* α-cristobalite SiO2(101) with 4.9 single silanols per nm², reaction O-Al(NMe2)2* + NH3 → O-Al(NH2)(NMe2)* + HNMe2 (co-reactant's ligand exchange; following O-H* + Al(NMe2)3 → O-Al(NMe2)2* + HNMe2; the grafted Al is bonded to one O and one OH of the surface), 1.63 nm² cell: r2SCAN+rVV10 (remark: the saddle covers only a later part of the step) TS bond length of the new Al-N bond 1.88 angstrom, TS bond length of the new H-O bond 1.22 angstrom, TS bond length of the new H-N bond 1.03 angstrom, TS bond length of the scissile N-H bond 1.26 angstrom, TS bond length of the scissile O-H bond 3.88 angstrom, TS bond length of the scissile Al-N bond 1.99 angstrom
* AlN(10-10) with Al-NH2 and N-H surface groups, one on each top Al and N atom, reaction N-AlMe(OiPr)* + NH2 → N-Al(NH2)(OiPr)* + Me (ligand's substitution by a radical; following N-H* + AlMe2(OiPr) → N-AlMe(OiPr)* + CH4; the grafted Al is bonded to one N and one NH2 of the surface), 0.93 nm² cell: r2SCAN+rVV10 transition-state interatomic distance of the Al–N bond made in the reaction 1.89 angstrom, TS bond length of the Al–C bond that is cleaved 2.77 angstrom, lower-bound estimate of the transition structure's imaginary frequency 185 1/cm